DFT results

| Crystal | System | Method | N-Si distance in the transition state (breaking bond) [Å] | Magnitude of the transition state's imaginary frequency (rigid slab) [cm-1] | Net Bader charge on the adsorbate in the transition state [e] | Zero-point correction to the forward barrier [eV] |
|---|---|---|---|---|---|---|
| the reaction SiHN(CH2CH(CH3)(O))(CH3)2* → dmap* + SiH* on Ni(111) | dmap: 1-dimethylamino-2-propoxide | rev-vdW-DF2 | 3.21 | 77 | 0.06 | -0.06 |
| SiCl<sub>2</sub>N(CH<sub>3</sub>)<sub>2</sub>(ads) → N(CH<sub>3</sub>)<sub>2</sub>(ads) + SiCl<sub>2</sub>(ads) on NiSi(010) (Ni–Si termination, axis order b < a < c) | - | rev-vdW-DF2 | 2.36 | 155 | -0.66 | -0.04 |